Computed values

Q: What does r²SCAN give for orthorhombic LaCoSn2 (Cmcm, #63) (element: Co)?
A: The average Co 2p3/2 screening shift is -0.19 eV.

Q: What does r²SCAN give for orthorhombic AcCoPb2 (Cmcm, #63) (element: Co)?
A: The average Co 2p3/2 screening shift is -0.25 eV.